DFT results

formula	space group	theory	result
CsCeS3	C2/m	r²SCAN+rVV10	splitting of the top two valence bands 0.34 eV
V(PO4)F	P-1	r²SCAN+U	volume 11.9 Å3/atom
CaLaAl	R-3m	DFT-r2SCAN	plasma frequency 0.76 eV; Fermi-surface rms average of v_F 2.55 ×10⁵ m/s; λ × ρ_0 243 ×10⁻¹⁶ Ω m²; smallest principal plasma frequency 0.53 eV; max. plasma freq. 1.08 eV; resistivity–mean free path product along the best axis 124 ×10⁻¹⁶ Ω m²
Cs2ZnPdCl6	I4/mmm	r²SCAN+rVV10	magnitude of the Zn quadrupole coupling constant 39.7 MHz; highest nuclear quadrupole resonance frequency of zinc 11.9 MHz